Computed values

Within SG4, ordered Hf$_{2.5}$Ti$_{0.5}$CN$_{2}$ [P-3m1] is found to have an electronic DOS in a window of about ±0.4 eV centered on the Fermi energy of 0.262 states/eV per atom.

Within rVV10, Bi$_{2}$Cu$_{2}$LaS$_{2}$O$_{4}$ [I4/mmm] is found to have an electronic DOS in a window of about ±0.4 eV centered on the Fermi energy of 0.397 states/eV per atom.

Within BEEF-vdW, a neutral palladium-on-calcium antisite (Pd$_\text{Ca}$) in InPd$_{4}$Ca$_{2}$Sb$_{3}$ [P-4m2] (30-atom cell) is found to have an electronic DOS in a window of about ±0.4 eV centered on the Fermi energy of 0.497 states/eV per atom.

Within rev-vdW-DF2, a neutral gallium vacancy (V$_\text{Ga}$) in GaAuBa$_{3}$ [Fmmm] (30-atom cell) is found to have an electronic DOS in a window of about ±0.4 eV centered on the Fermi energy of 0.887 states/eV per atom.

Al$_{4}$Ni$_{2}$CoRu [P4/mmm] was studied in LDA, where its electronic DOS in a window of about ±0.4 eV centered on the Fermi energy equals 0.445 states/eV per atom and its largest on-site spin moment equals 0.001 μ_B.

Within r2SCAN, the (100) surface of CoCrAs2 [Pmn21] (5.2 Å film) is found to have an electronic DOS in a window of about ±0.4 eV centered on the Fermi energy of 0.500 states/eV per atom, a spin polarisation of the electronic states near the Fermi level of 15.57 % and a largest on-site spin moment of 3.322 μ_B.

Within optB88-vdW, a neutral phosphorus-on-antimony antisite (P$_\text{Sb}$) in ordered In$_{0.5}$Al$_{0.5}$P$_{0.5}$Sb$_{0.5}$ [P3m1] (36-atom cell) is found to have an electronic DOS in a window of about ±0.4 eV centered on the Fermi energy of 0.090 states/eV per atom.

ZrTa2WC4 [C2/m] was studied in PBEsol, where its electronic DOS in a window of about ±0.4 eV centered on the Fermi energy equals 0.354 states/eV per atom, its G$_{VRH}$ equals 211.2 GPa, its E$_{Hill}$ equals 520.8 GPa, its Poisson's ratio (Hill) equals 0.233, its longitudinal sound speed in the polycrystalline material equals 6.885 km s⁻¹ and its polycrystalline shear wave velocity equals 4.062 km s⁻¹.

Ag$_{3}$Pt$_{2}$Sc$_{3}$ [P31m] was studied in MS1, where its electronic DOS in a window of about ±0.4 eV centered on the Fermi energy equals 0.551 states/eV per atom.

Within r2SCAN+D3(BJ), neutral hydrogen at an interstitial site (H$_\text{i}$) in AlAg$_{7}$ [P-1] (24-atom cell) is found to have an electronic DOS in a window of about ±0.4 eV centered on the Fermi energy of 0.243 states/eV per atom.

GaTi$_{2}$ [I4/mmm] was studied in LDA, where its electronic DOS in a window of about ±0.4 eV centered on the Fermi energy equals 0.860 states/eV per atom.

Within r2SCAN+SOC, a neutral Ir-on-Bi antisite in IrBiO4 (iridium bismuth oxide) [P-1, no. 2] (periodic cell with 36 atoms) is found to have an electronic DOS in a window of about ±0.4 eV centered on the Fermi energy of 0.474 states/eV per atom.

NiRh [I4$_{1}$/amd] was studied in BEEF-vdW, where its electronic DOS in a window of about ±0.4 eV centered on the Fermi energy equals 1.678 states/eV per atom.

Os$_{4}$BaSb$_{12}$ skutterudite was studied in r2SCAN+D3(BJ)-ATM, where its electronic DOS in a window of about ±0.4 eV centered on the Fermi energy equals 0.722 states/eV per atom.

Na substituting for Fe in FeCo2Ga [Fm-3m] (1 in 8) was studied in BEEF-vdW (remark: doubtful: the average over energy may be far from the value at the Fermi level itself, and can even change the other way), where its electronic DOS in a window of about ±0.4 eV centered on the Fermi energy equals 0.488 states/eV per atom and its spin polarisation of the electronic states near the Fermi level equals -0.76 %.

GaY$_{4}$AsS$_{2}$ [P2/m] was studied in PBEsol, where its electronic DOS in a window of about ±0.4 eV centered on the Fermi energy equals 0.358 states/eV per atom.